{"compound": "LaBiSe (lanthanum bismuth selenide)", "space_group": "P4/nmm", "system": "neutral La monovacancy (VLa), La-rich limit", "method": "r²SCAN", "formation energy [eV]": 5.98}
{"compound": "Ta-Mn-Ru compound Ta5MnRu6", "space_group": "Immm", "method": "r²SCAN", "density [g/cm³]": 14.03, "energy above competing phases [meV/atom]": 20, "cohesive energy [eV/atom]": 7.14, "states at Fermi level [per eV per atom]": 0.73}